* the gas-phase reaction MoPhCl5 → MoCl5 + Ph: CCSD(T)//PBE0-D3(BJ) (remark: not checked against measurements) bond dissociation energy at 298 K (as an enthalpy) 90.5 kJ mol⁻¹
* dmap adsorbed on Ni/Si-terminated NiSi(111) precovered with 7.8 O per nm², 1.16 nm² cell, dmap: 1-dimethylamino-2-propoxide: rev-vdW-DF2 (remark: the surface itself rearranges; the layer rearranges into a lower form than its reference; the layer has a lower arrangement that the search missed; the search may have missed a lower arrangement of the layer) Bader net charge Q_ads -0.67 e, change in work function due to adsorption -1.63 eV, highest-frequency harmonic mode of the adsorbate 3090 cm^-1
* reaction IrCp(CO)* → Ir(Cp)* + CO* on Ir(211): r2SCAN+rVV10//rev-vdW-DF2 (remark: the same calculation in rev-vdW-DF2 missed its lab check) activation energy from the adsorbed reactant 0.57 eV
* two-atom system of uncharged Fe and Kr in free space, lowest-energy electronic state found: scalar-relativistic r2SCAN highest occupied molecular orbital (HOMO) energy at r = 0.25 Å -5.79 eV, highest occupied molecular orbital (HOMO) energy at r = 0.3 Å -6.12 eV, highest occupied molecular orbital (HOMO) energy at r = 0.35 Å -4.12 eV, highest occupied molecular orbital (HOMO) energy at r = 0.4 Å -3.68 eV, highest occupied molecular orbital (HOMO) energy at r = 0.45 Å -4.47 eV, highest occupied molecular orbital (HOMO) energy at r = 0.5 Å -3.90 eV
* α-cristobalite SiO₂ (101) with silanol number αOH = 4.9 nm⁻² (single silanols), C atom (in C12H16HfN; bonded to 3 C and Hf; one of 2 alike) of the adsorbed product of the step O-Hf(MeCp)2(OMe)* + NH3 → O-Hf(MeCp)2(NH2)* + MeOH (earlier: Hf(MeCp)2Me(OMe) binds at O-H and loses Me as CH4), adsorbed at a surface density of 0.61 × 10¹⁴ per cm²: r2SCAN ΔSCF on r2SCAN+rVV10 geometries (remark: not checked against measurements; the product may have lower forms) core-level C 1s binding-energy shift (relative to C bonded to 3 C and Hf in gaseous Hf(MeCp)2Me(OMe)) 0.47 eV, initial-state part of the C 1s shift (relative to C bonded to 3 C and Hf in gaseous Hf(MeCp)2Me(OMe)) 0.96 eV, final-state (screening) part of the C 1s shift (relative to C bonded to 3 C and Hf in gaseous Hf(MeCp)2Me(OMe)) -0.49 eV
* amorphous In-Ga-Zn-O (In:Ga:Zn = 3:1:2), O atom (bonded to 2 In, 1 Ga and 1 Zn; 3.68 Å from the defect) at interstitial H (charge +1; as a hydroxyl; nearest metals In at 2.6 Å, In at 2.6 Å, In at 2.7 Å, Ga at 2.8 Å and Ga at 2.9 Å): DFT (r2SCAN) (remark: not checked against measurements; a learned potential made the glass; without the cell's charged background, about 0.2 eV higher per unit of positive charge; with the core hole its sign may differ) ΔEB(O 1s, initial state) with respect to the pristine-film O average 0.26 eV, O 1s binding energy shift without final-state effects, relative to the same atom in the absence of the defect -0.01 eV
* the gas-phase dissociative ionization e⁻ + CClBr2 → CBr2⁺ + Cl + 2 e⁻: PBE0-D3(BJ)//ωB97X-D3(BJ) (remark: not checked against measurements) thermochemical threshold at 0 K 11.80 eV
* HfO₂:(Y,Ta) in the polar Pca2₁ phase, on 6.25% and 6.25% of cation sites respectively, (001) film, in-plane biaxial strain 0%, a single quasi-random Hf₂₈Y₂Ta₂O₆₄ configuration: r2SCAN+rVV10 ECN(O) 3.4, mean interatomic distance from O to its bonded neighbors 2.129 Å
* SiGe (space group F-43m) doped with C to 1.5×10²¹ cm⁻³ (6.25% substitution of Ge), non-SOC calculation, ordered alloy host at its undoped r2SCAN lattice constants, periodic neutral impurity array: TASK on r2SCAN geometries (remark: not checked against measurements) CB group velocity divided by that of the pristine host, corrected for supercell folding and taken at the level one electron per impurity atom would reach 0.96, spectral weight of the unfolded conduction band at the level corresponding to one electron per dopant 86 %, C-projected weight of the conduction band at the EF expected for one electron per dopant 2.9 %, projected weight of the undoped conduction band on the atom to be replaced, at the level one electron per dopant would reach 3.2 %
* the gas-phase reaction SnH3(iPr) → SnH4 + propene: r2SCAN-D4//PBE0-D3(BJ) (remark: not checked against measurements) enthalpy of reaction at 298 K 91.0 kJ mol⁻¹
* amorphous Ga-Zn oxide (Ga:Zn = 5:1), O atom (bonded to 3 Ga at 1.84 to 1.95 Å), defect-free, quenched sample 2: DFT (r2SCAN) (remark: such values missed their lab check; a learned potential made the glass) ¹⁷O C_Q 4.29 MHz, EFG asymmetry parameter η 0.78
* amorphous indium-zinc oxide (1:2 In:Zn), In atom (bonded to 5 O and 1 H; to 6 O without the defect; 2.21 Å from the defect) at an O vacancy holding two H (charge +2; as one H on metal and a hydroxyl; the missing O was bonded to 2 In and 2 Zn; nearest metals Zn at 1.9 Å, In at 2.0 Å, In at 2.3 Å, Zn at 3.0 Å and Zn at 3.5 Å): LAK on r2SCAN geometries (remark: such values missed their lab check, which had only other elements; a learned potential made the glass) C_Q (e²qQ/h) of ¹¹⁵In 130 MHz
* O-vacancy defect in an a-In-Ga-O film composition of In:Ga = 2:1 (atomic), 180-atom cell, configuration 1: DFT (r2SCAN) (remark: a learned potential made the glass; not checked against measurements) mean O-site energy relative to the most stable form identified, over all O sites, +2 charge state, local relaxations only 1.50 eV, standard deviation of the site-resolved energy over all O sites for q = +2, each only locally relaxed 0.68 eV
* bare CoSi2(111), ending in a Si-Co-Si trilayer, C atom (bonded to 3 H and C; C-C 1.53 Å; one of 2 alike) of intact adsorbed AlEt3, coverage 0.91 per nm²: r2SCAN+rVV10 (remark: at best metastable, as a reacted form is lower) bond length d(C-H) 1.09 Å, vertical offset Δz from the highest non-H atom of the pre-adsorption surface 3.4 Å
* CHCCHCHCHC adsorbed on the Rh(211) surface: r2SCAN+rVV10//rev-vdW-DF2 (remark: the same calculation in rev-vdW-DF2 missed its lab check; the slab's lower magnetic state isn't used) formation energy ΔEf with respect to gaseous CH₄ and H₂ 5.44 eV
* polar orthorhombic (Pca21) HfO2 with Sm on 6.25% of the cation sites and compensating vacancies on 1.56% of the O sites, stress-free, one quasi-random Hf30Sm2O63 cell: HSE06 on r2SCAN+rVV10 geometries (remark: not checked against measurements; 4f levels left out) theoretical energy band gap (counting any defect levels) 4.9 eV
* the aqueous cleavage of the Ge-H bond of Ge(SiH3)(OH)2-H (a cluster model of SiGe) by water, 3 further explicit waters, in pure water, associative path: LC-ωPBE-D3(BJ)/SMD//B3LYP-D4 (remark: this method missed its lab check) reactant-complex free energy at 25 °C, referenced to the free reactants 12.2 kJ mol⁻¹, Gibbs energy of the addition intermediate at 25 °C measured from the isolated reactants 100.9 kJ mol⁻¹, Gibbs free energy of TS2 (Ge–H bond cleavage with H transfer) relative to the separated reactants at 25 °C 145.3 kJ mol⁻¹, free energy of the product complex with respect to the isolated reactants at 25 °C -4.5 kJ mol⁻¹
* amorphous In-Ga-Zn oxide (In:Ga:Zn = 1:2:1), O atom (bonded to 1 Ga and 3 Zn; 3.53 Å from the defect) at an O vacancy holding one H (charge -1; as H on metal; the missing O was bonded to 3 Ga; nearest metals Ga at 1.4 Å, Zn at 2.0 Å, Ga at 2.3 Å, Zn at 3.0 Å and Ga at 3.2 Å): LAK on r2SCAN geometries (remark: such values missed their lab check; a learned potential made the glass; metals trap two of the electrons, and in HSE06 such forms are almost never as stable as charge +1) ¹⁷O C_Q -2.06 MHz
* interstitial O in amorphous In-Ga-Zn-O with an In:Ga:Zn atomic ratio of 2:1:2: HSE06 (relaxed in HSE06) (remark: a learned potential made the glass; not checked against measurements, and a related check on crystals missed) standard deviation over sites of the effective correlation energy U 0.26 eV
* amorphous Al2O3 with 7.2 OH per nm², reaction MeSH → SMe* + H* (by S-H scission; MeSH = methanethiol), 1.11 nm² cell: r2SCAN+rVV10 (remark: this method missed its lab check on barriers; one patch of a glass that a learned potential made; the slab has a lower form) energy barrier with respect to the adsorbed state 0.79 eV, ΔE‡ relative to the separated reactants -0.01 eV
* fully strained (unrelaxed in-plane) epitaxial W layer on Zn(0001): rev-vdW-DF2 (remark: the same calculation in r2SCAN+rVV10 missed its lab check on wetting) per-atom energy of deposited monolayer 1 relative to the unstrained bulk metal (negative if the film wets the substrate) 1.71 eV, ΔEf (ML 2) per atom vs. unstrained bulk metal 0.61 eV, ΔEf (ML 3) per atom vs. unstrained bulk metal 0.71 eV, change in surface energy on adding the first monolayer, relative to the bulk metal 4.59 J m⁻², mean adatom binding energy in the first ML, gas-phase atom reference (positive = bound) 7.02 eV, energy cost per atom of placing the first monolayer in the second layer, with the substrate's top layer above it -0.55 eV
* monoclinic hafnium(IV) oxide, Cᵢ migration, path: the lowest for long-range travel along one line, charge +4: hybrid DFT (HSE06) (remark: a rival form or path lies close; not checked against measurements) migration volume (positive if pressure raises the barrier) -7.0 Å^3, dE_m/dε for in-plane biaxial strain, (001) plane (ε > 0 in tension) -75 meV/%, strain derivative of the migration barrier for uniaxial stress along [100] (tensile strain positive) 183 meV/%
* pristine Ru(0001), bis(cyclopentadienyl)ruthenium adsorbed on a full inhibitor layer of aniline (bound by aniline → C6H6N* + ½ H2; 1.9 per nm²), less one molecule per cell,, in-plane cell area 1.57 nm²: transition-state theory on rev-vdW-DF2//r2SCAN+rVV10 (remark: not checked against measurements; with estimated vibrations) molecular desorption activation energy from the local Arrhenius slope at 250 °C 2.17 eV, log10 of the first-order rate constant for molecular desorption in s⁻¹ at 150 °C -8.6, log10 of the first-order rate constant for molecular desorption in s⁻¹ at 250 °C -3.6, log10 of the first-order rate constant for molecular desorption in s⁻¹ at 350 °C -0.3
* amorphous form of InGaZnO₄, non-defective: r2SCAN with semicore states (remark: such values missed their lab check, which had only other elements; a learned potential made the glass) ensemble average of the mean ¹¹⁵In C_Q magnitude over 8 quenched structures 218 MHz, lower end of the range of mean ¹¹⁵In C_Q magnitudes across 8 quenched samples 201 MHz, largest site-averaged ¹¹⁵In C_Q magnitude among 8 quenched models 246 MHz, scatter (1σ) of the mean size of the quadrupole coupling C_Q of ¹¹⁵In (over 8 quenched samples) 16 MHz